According to HSE, the (100) surface of MgCdS2 in P-4m2 (6.1 Å film) has a conduction band minimum below the vacuum level of 3.3 eV. According to HSE12s, Te substituting for I in a sheet of RhClI2 (1 in 16) (remark: doubtful) has a conduction band minimum below the vacuum level of 5.0 eV. At the HSE level, a (100)-oriented F3Li2Rb surface in Immm, orthorhombic (t_film = 3.8 Å) shows a conduction band minimum below the vacuum level of 0.8 eV. At the r²SCAN level, the Hf_Zr× defect in a sheet of ordered Hf0.6Zr0.4Se2 (periodic cell with 30 atoms) shows a conduction band minimum below the vacuum level of 5.0 eV. At the GGA-PBEsol level, a (010)-oriented AgCdInS3 surface in Cm, monoclinic (t_film = 4.1 Å) shows a conduction band minimum below the vacuum level of 4.1 eV. According to r²SCAN+D3(BJ), a 2D sheet of ClSV in C2/m, monoclinic (1 monolayer) has a conduction band minimum below the vacuum level of 5.1 eV. According to mTASK, a (11-20)-oriented Al2In2NP3 surface in P3m1, trigonal (t_film = 7.7 Å) has a conduction band minimum below the vacuum level of 3.4 eV. At the LDA level, a slab model of the (100) surface of AgO4VZn (thickness: approx. 8 Å) shows a conduction band minimum below the vacuum level of 5.2 eV. At the GGA-PBEsol level, the (010) surface of Bi2InS4Cl in C2/m (7.8 Å film) shows a conduction band minimum below the vacuum level of 4.3 eV. According to r²SCAN, the (0001) surface of lanthanum(III) selenide (La2Se3) in R-3c, rhombohedral (t_film = 6.5 Å) has a conduction band minimum below the vacuum level of 2.3 eV. At the r²SCAN level, a (11-20)-oriented As2AuBa2Cu surface in P-6m2, hexagonal (t_film = 4.4 Å) shows a conduction band minimum below the vacuum level of 2.1 eV. At the r²SCAN+D3(BJ) level, the (001) surface of silver selenate (Ag2SeO4) in Fddd, orthorhombic (t_film = 6.3 Å) shows a conduction band minimum below the vacuum level of 5.3 eV. According to r²SCAN, the (100) surface of zirconium disulfide (ZrS2) in P2_1/m, monoclinic (t_film = 9.6 Å) has a conduction band minimum below the vacuum level of 4.9 eV. At the HSE level, a (11-20)-oriented Cd2CsKSb2 surface in P-3m1, trigonal (t_film = 9.6 Å) shows a conduction band minimum below the vacuum level of 2.6 eV. According to r²SCAN+SOC, the (110) surface of ScCuSnS3 in Cmc21 (10.8 Å film) has a conduction band minimum below the vacuum level of 3.7 eV. According to BEEF-vdW, a (110)-oriented Sn2SrTe3 surface in Pmc2_1, orthorhombic (t_film = 12.1 Å) has a conduction band minimum below the vacuum level of 3.6 eV.